Calculations on a nanosheet of Cu2MoSe4 in I-42m, No. 121 (2 layers) with optPBE-vdW yield an average electron effective mass of 0.98 mₑ.

With r2SCAN+SOC, we obtain for the (110) face of Ti4TaRu5 in P4/mmm, No. 123 (8.7 Å film) a surface energy σ of 2.66 J/m^2.

Calculations on Ir2PbGe in Pmc2_1, No. 26 with PBEsol (remark: doubtful: the cell and its end members may not have kept one structure) yield an enthalpy of mixing ΔH_mix from the Pnma end members IrGe and IrPb of 135.9 meV per atom.

With PBEsol+DMFT, we obtain for MnW2B4 in Immm, No. 71 a largest local d moment surviving at long times in the paramagnet of 1.607 μ_B, a largest instantaneous d-shell magnetic moment of 2.439 μ_B and a quasiparticle mass enhancement 1/Z of 3.020.

With HISS, we obtain for the (100) face of ordered CdS0.2Se0.8 in I-4, No. 82 (19.1 Å film) an electron affinity (EA) of 4.85 eV.

With r2SCAN, we obtain for the Bi_Sn defect in Sn2GeTe4 in P-1, No. 2 (1 in 10) a DOS near E_F (about ±0.4 eV) of 0.356 states/eV per atom.

Calculations on HfZr2Ru3Co3Al3 in Imm2 with r2SCAN yield a mean separation ⟨d⟩ between zirconium and its 8 closest neighbors of 2.660 Å.

With HSE06, we obtain for the (110) face of Ba5Bi2O2 in C2/m, No. 12 (10.3 Å film) an E_vac − E_VBM of 3.46 eV.

Calculations on WCr2BiO8 in Cmmm with PBEsol yield a lattice parameter along the a axis of 6.511 Å, a cell length b of 6.626 Å and a cell length c of 6.314 Å.

Calculations on the (100) face of MoRh4Pt4 in I4/mmm, No. 139 (4.1 Å film) with r2SCAN+SOC yield a calculated band gap of 0.00 eV.

Calculations on the (11-20) face of SrPtTeO6 in P312, No. 149 (5.2 Å film) with TM yield an E_vac − E_VBM of 6.00 eV.

Calculations on the (100) face of Fr2TaOCl5 in I4mm, No. 107 (10.6 Å film) with PBEsol yield a calculated band gap of 2.62 eV.

With r2SCAN+SOC, we obtain for the (001) face of Mg4PdBi in C2/c, No. 15 (10.5 Å film) a workfunction of 3.65 eV.

With PBEsol, we obtain for the Vac_F^{0} defect (next to 6 F and 3 Y) in YF3 in P-3c1, No. 165 (24-atom cell, F-rich) an E_f of 6.18 eV.

With r2SCAN+D3(BJ), we obtain for the Na_Ta defect in TaS2 in R-3m, No. 166 (1 in 8) an energy of substitution of 2.19 eV.

With HSE06, we obtain for the (111) face of Sc6Ga2N in Fm-3m, No. 225 (10.0 Å film) a workfunction of 3.85 eV.

With r2SCAN, we obtain for the Al_Au defect in TiAu4 in I4/m, No. 87 (6.25% Al) (remark: doubtful: the average over energy may be far from the value at the Fermi level itself, and can even change the other way) a DOS near E_F (about ±0.4 eV) of 0.688 states/eV per atom.

Calculations on SrCa2Al in P4/mmm with SevenNet-0 (machine-learned potential) (remark: without LO-TO splitting) yield a highest Γ-point phonon frequency of 182 1/cm.

With vdW-DF-cx, we obtain for the (11-20) face of CsRbAuCl in R3m, No. 160 (12.0 Å film) an electron affinity (EA) of 1.43 eV.

Calculations on the (001) face of orthorhombic CsO4I in Pnma, No. 62 (21.6 Å film) with HSE03+SOC yield a calculated band gap of 4.55 eV.

With r2SCAN, we obtain for the Pd_Co defect in Mn6IrCo in P-6m2, No. 187 (1 in 6) a lattice parameter along the a axis of 5.057 Å, a cell length c of 3.966 Å, a ⟨d_NN⟩ (dopant site, 12-fold coordination) of 2.574 Å and a relative variation of the volume per atom of 0.935 %.

With LDA, we obtain for the (100) surface of TiPSe in Immm (10.0 Å film) a DOS near E_F (about ±0.2 eV) of 0.386 states/eV per atom.

Calculations on the F_O defect (2-fold site) in AuAsO3 in C2/m, No. 12 (1 in 24) with r2SCAN yield a lattice parameter along the a axis of 4.999 Å, a cell length b of 8.451 Å, a cell length c of 6.397 Å, a ⟨d_NN⟩ (dopant site, 2-fold coordination) of 2.014 Å and a relative variation of the volume per atom of 2.103 %.

Calculations on the La_i^{0} defect in La3SnO2 in I4/mmm, No. 139 (30-atom cell) with r2SCAN+SOC yield a DOS near E_F (about ±0.4 eV) of 0.434 states/eV per atom.